Calculated properties

Compound; Symmetry; System; Functional; Largest local spin magnetic moment μ_spin [μ_B]
AgCo4MnTe5Se3; Cm; -; hybrid DFT (HSE06); 4.266
BaMnP2S8 (10-10) surface; P-3; 10.0 Å thick; HSEsol; 3.762